DFT results

When the reaction Ru(chd)(CO)2* + H2 → Ru(chd)(CO)(H2)* + CO (with further changes of bonds) on AlN(0001), with NH2 on three in four of the top Al atoms and NH3 on the rest, carrying the product of Ru(chd)(CO)3 → Ru(chd)(CO)2* + CO (1.00 nm² cell) is calculated with rev-vdW-DF2//r²SCAN+rVV10 (remark: not checked against measurements; a higher saddle may lie on the way; other bonds change too; the ligand could probably leave far faster unaided; the polar slab has an unscreened field; the reference surface relaxed to a lower form; the saddle may be that of another motion; the surface rearranged as it relaxed), the highest barrier measured from an on-path minimum is 2.63 eV.